compound & space group & case & theory & remark & substitution energy E_sub [eV] \\
\hline
Mg2RuIn & P63/mmc & Sn substituting for In, 1 in 8 & r2SCAN+rVV10 & - & -0.37 \\
Ni₅Al₃ & #65 & palladium replacing nickel (Pd_Ni) (next to 6 Al and 6 Ni), 1 in 20 & r²SCAN & - & -0.21 \\
Hf₃Co₂Au₃ & #189 & platinum replacing gold (Pt_Au), 1 in 9 & SOGGA & doubtful: it includes the strain energy of another functional's geometry & -0.81 \\
TiHf₂NbO₈ & #25 & zirconium replacing hafnium (Zr_Hf) (site 2 of 2), 1 in 4 & HSE06 & doubtful: it includes the strain energy of another functional's geometry & 0.13 \\